Calculated properties

Compound; Space group; Case; Functional; Remark; Result
beta-Si3N4; P63/m, hexagonal; Rh at an interstitial site (Rh_i), net spin 1 μB at charge +2 and 2 μB at charge +1; DD-r²SCAN; -; "transition level above valence band (+2/+1) 0.83 eV; transition level below conduction band (+2/+1) 6.12 eV"
α-cristobalite SiO2(101) with 4.9 single silanols per nm²; -; "reaction O-HfCl3* + H2S → O-HfCl2(SH)* + HCl (co-reactant's ligand exchange; following O-H* + HfCl4 → O-HfCl3* + HCl; the grafted Hf is bonded to one O and one OH of the surface), 1.63 nm² cell"; rev-vdW-DF2//r²SCAN+rVV10; not checked against measurements; "adsorption energy before reaction (negative if bound) -0.47 eV; reaction energy (from the separated reactants to the separated products) 0.64 eV; reaction energy (from the separated reactants to the separated products, at the best site found) 0.57 eV; reaction energy (from the separated reactants to the adsorbed products, before desorption) 0.44 eV; desorption energy of the gaseous product 0.20 eV"
ZnEt2 adsorbed on amorphous Al2O3 with 7.2 F per nm²; -; coverage 0.45 per nm², reacted: split into ZnC2H5 (on O) and C2H5 (on Al), 1 Zn-C bond opened; r²SCAN+rVV10; "not checked against measurements; one small patch, and a learned potential made the glass; the surface is metastable, as it has a lower form; other products may be lower"; reactive adsorption energy from the gas (negative if exothermic) -1.70 eV
MoH(CO)3(ads) → Mo(CO)3(ads) + H(ads) on the Mo(110) surface; -; -; optB88-vdW//rev-vdW-DF2; the same calculation in rev-vdW-DF2 missed its lab check; activation barrier from the adsorbed reactant 0.30 eV
slab model of the monoclinic ZrO2 (-111) surface (P21/c, free-standing, 3 cation layers); -; with 4 H2O taken up on each face per 44 Å² cell; one-shot HSE06 on r²SCAN+rVV10 orbitals and geometries; not checked against measurements; energy relative to the bulk monoclinic (P21/c) phase and free H2O at 0 K -128.5 meV per cation
an adlayer of NH on Ru/Si-terminated CsCl-type RuSi(110); -; 0.97 nm² cell; rev-vdW-DF2; "not checked against measurements; the surface itself rearranges; lies above a mixture of thinner and denser layers in rev-vdW-DF2"; "mean formation energy per adsorbate (9.3 per nm², against NH3(g) and H2(g)) 0.01 eV; mean formation energy per adsorbate (13.4 per nm², against NH3(g) and H2(g)) 0.15 eV"
loss of one H atom from adsorbed CH2CHCH to the surface, forming CHCHCH* and H*, on Si-terminated WSi2(112) in the tetragonal phase; -; -; optB88-vdW//rev-vdW-DF2; not checked against measurements; reaction energy (each species adsorbed separately) 0.13 eV
diffusion of the Si self-interstitial along the coincidence interface of B20 CoSi(001) with Ti-terminated TiN(111); -; matched at 6:15 surface cells, rotated by 0°, TiN strained by 1.5% and -2.4%; DFT (r2SCAN); "this method missed its lab check; an idealized interface; the host has moments that may be an artifact; not relaxed in its magnetic state; the defect's lowest form includes an antisite, and might come apart; the interface was relaxed in a higher electronic state"; segregation energy from the same defect in bulk CoSi (negative if bound) -4.61 eV
clean copper (111) surface; -; "reaction [C2H5S]* + HfCl4 → Cl* + [C2H5S]HfCl3 at a full inhibitor layer of ethanethiol (bound by EtSH → C2H5S* + ½ H2; 6.1 per nm²), 1.48 nm² cell, gas at 10 Pa"; transition-state theory on r²SCAN+rVV10; "not checked against measurements; a lower path may exist; from a constrained structure, not a true saddle; the separated products may be too high; the top may be a constrained point on the way into the layer; with estimated vibrations"; "log10 of the net rate per site in s⁻¹, ignoring competing reactions (150 °C) -9.7; log10 of the net rate per site in s⁻¹, ignoring competing reactions (250 °C) -7.9; log10 of the net rate per site in s⁻¹, ignoring competing reactions (350 °C) -6.6"
amorphous InGaZnO4 (a-InGaZnO4); -; "O atom (neighbours Ga at 1.84 Å (which has 4 O), In at 2.17 Å (6 O), In at 2.21 Å (4 O); 2.61 Å from the defect) at an O vacancy (charge +1; the missing O was bonded to 3 In and 1 Ga; nearest metals In at 2.0 Å, In at 2.1 Å, In at 2.4 Å, Ga at 2.4 Å and Ga at 2.9 Å)"; DFT (r2SCAN); "not checked against measurements; a learned potential made the glass; this form is never the stable one in HSE06"; "isotropic ¹⁷O hyperfine coupling -54.8 MHz; principal ¹⁷O hyperfine value (smallest in size) -45.0 MHz; principal ¹⁷O hyperfine value (middle in size) -45.2 MHz; principal ¹⁷O hyperfine value (largest in size) -74.2 MHz"
gas-phase dissociative electron attachment e⁻ + ZrCl3(OPh) → ZrCl2(OPh)⁻ + Cl; -; -; r²SCAN-D4//ωB97X-D3(BJ); not checked against measurements; thermochemical threshold energy at 0 K 3.93 eV
reaction Ir(MeCp)(chd)(g) + 3/16 chd(g) → Ir(s) + cyclo[C(CH2)CHCHCHCH](g) + C6H6(g) + 9/8 CH4(g); -; chd: 1,3-cyclohexadiene; optB88-vdW//rev-vdW-DF2; this method missed its lab check, putting depositions too far uphill; "electronic reaction energy -0.76 eV; reaction free energy with each gas at 1 bar (200 °C) -2.35 eV; reaction free energy with each gas at 1 bar (300 °C) -2.65 eV; reaction free energy with each gas at 1 bar (400 °C) -2.95 eV"
gas-phase reaction SiCl3OCH3 → SiHCl3 + HCHO; -; -; transition-state theory on ωB97M(2)//PBE0-D3(BJ) with Lindemann falloff; the same calculation in ωB97M-V missed its lab check on main-group rates; log10 of the rate constant in s⁻¹ (300 °C, in 100 Pa of N2) -18.7
diamond cubic Si; -; C–Zn complex (CSi–ZnSi), net spin 1 μB at charge -1 and 0 μB at charge -2; DD-r²SCAN; such values missed their lab check; "relaxation energy (charge -1, from the geometry of charge -2) 0.13 eV; Huang Rhys factor (charge -1, from the geometry of charge -2) 5.5; effective phonon energy (charge -1, along the -1/-2 configuration coordinate) 23 meV; relaxation energy (charge -2, from the geometry of charge -1) 0.16 eV; Huang Rhys factor (charge -2, from the geometry of charge -1) 6.0; effective phonon energy (charge -2, along the -1/-2 configuration coordinate) 27 meV"
the Σ7 (321)[-111] symmetric tilt grain boundary in fluorite CoSi2; -; -; DFT (PBEsol); "not checked against measurements; may include another fault beside the boundary; a lower structure may exist"; grain boundary energy 1.200 J/m²
monoclinic HfO2; P21/c, monoclinic; Mg–vacancy complex (MgHf–VO), charge -1, spin 1/2, on the O site with 3 Hf at a mean 2.08 Å, about C1 symmetry, nucleus: Hf with 7 O at 2.05 to 2.25 Å, 3.38 Å from the atom with the most spin; r²SCAN on HSE06 geometries; "hardly checked against measurements for such a metal; the orbital term is left out, and may be large; the isotropic part lacks core polarization"; "isotropic ¹⁷⁷Hf hyperfine coupling a 19.8 MHz; axial ¹⁷⁷Hf hyperfine coupling b (A∥ = a + 2b) 0.46 MHz"
F occupying the oxygen site in amorphous 1:3:2 In-Ga-Zn oxide; -; at an O site originally bonded to Ga at 1.86 Å, Ga at 1.89 Å, In at 2.19 Å, Fermi level at the conduction band minimum, against ½F2 and ½O2; hybrid DFT (HSE06); "a learned potential made the glass; not checked against measurements; one site in one model"; formation energy (charge +1) -0.20 eV
isolated Rh adatom at a close-packed step edge of Ta(110); -; -; transition-state theory on RPBE with PBEsol's prefactor; the same calculation in r2SCAN+rVV10 missed its lab check on barriers; "rate per path of hopping along the step's foot (25 °C) 3500 s⁻¹; rate per path of hopping along the step's foot (100 °C) 200000 s⁻¹; rate per path of hopping along the step's foot (250 °C) 2.1e+07 s⁻¹; rate per path of hopping along the step's foot (400 °C) 2.7e+08 s⁻¹"
clean ruthenium (0001) surface; -; "RuO4 adsorbed on a full inhibitor layer of butylphosphonic acid (bound by BuPO3H2 → PC4H10O3* + ½ H2; 5.7 per nm²), less one molecule per cell,, 1.57 nm² cell"; rev-vdW-DF2//r²SCAN+rVV10; "not checked against measurements; it binds more strongly between the inhibitors; the adsorbed precursor is ionized, so this holds only at about one per cell; the reference layer relaxed to a lower form"; molecular adsorption energy (negative if bound) -1.19 eV
gas-phase dissociative ionization e⁻ + Ga(allyl)2 → Ga(allyl)⁺ + allyl + 2 e⁻; -; -; B2GP-PLYP-D3(BJ)//ωB97X-D3(BJ); not checked against measurements; thermochemical threshold energy at 0 K 7.89 eV
the gas-phase dissociative ionization e⁻ + GaBr3 → GaBr2 + Br⁺ + 2 e⁻; -; -; ωB97M-V//ωB97X-D3(BJ); not checked against measurements; thermochemical threshold energy at 0 K 15.10 eV
amorphous indium gallium zinc oxide with an atomic ratio of In:Ga:Zn = 2:1:1; -; "O atom (bonded to 2 In and 1 Ga; 3.45 Å from the defect) at an O vacancy holding two H (charge +2; as one H on metal and a hydroxyl; the missing O was bonded to 3 In; nearest metals In at 1.9 Å, In at 2.1 Å, In at 2.3 Å, In at 3.1 Å and Ga at 3.3 Å)"; LAK on r²SCAN geometries; "such values missed their lab check; a learned potential made the glass"; quadrupole coupling C_Q of ¹⁷O 3.10 MHz
a-SiO2 on a-InGaZnO4; -; "O vacancy with added H (charge +3; 1.2 Å into the amorphous InGaZnO4 from the interface; nearest its centre are H at 0.0 Å, O at 1.0 Å and O at 1.8 Å) in a stack"; PBEsol on HSE06 geometries; "atoms' shifts narrowly missed their lab check; one small model of the interface; includes a wider rearrangement of the stack; atoms move off their sites; the passivant doesn't stay bonded at the defect"; "initial-state O 1s binding-energy shift caused by the defect (one atom 1.0 Å from the defect's centre) 1.17 eV; initial-state O 1s binding-energy shift caused by the defect (one atom 1.8 Å from the defect's centre) 0.82 eV; initial-state Ga 2p binding-energy shift caused by the defect (one atom 2.2 Å from the defect's centre) 0.75 eV; initial-state O 1s binding-energy shift caused by the defect (one atom 2.2 Å from the defect's centre) 0.88 eV; initial-state In 3d binding-energy shift caused by the defect (one atom 2.6 Å from the defect's centre) 0.65 eV; initial-state O 1s binding-energy shift caused by the defect (one atom 2.8 Å from the defect's centre, the lower in value of 2 sorts there) 0.49 eV"
TiC; Fm-3m, cubic; γ-line for a rigid shift of 1/2[110] on the (001) plane; DFT (r2SCAN); not checked against measurements; "unstable stacking fault energy (relaxed only along the normal) 3177 mJ/m²; fraction of the slip at the energy's maximum (relaxed only along the normal) 0.5; greatest restoring stress (relaxed only along the normal) 31.22 GPa"